First-principles data

| formula | method | result |
|---|---|---|
| atomic oxygen on the Pd(111) surface | r2SCAN (VASP, free layers: 2, k points: 12, layers: 4) | O chemisorption energy at 1/4 ML -1.59 eV; ΔΦ at 1/4 ML 0.50 eV |
| atomic oxygen on the Be(0001) surface | r2SCAN (VASP) | O chemisorption energy at 1/4 ML -3.98 eV; differential O adsorption energy from 1/4 to 1/2 ML -3.73 eV; oxygen adsorption energy for the coverage step from 1/2 to 1 ML -1.95 eV; perpendicular O vibrational frequency at 1/4 ML 492 1/cm |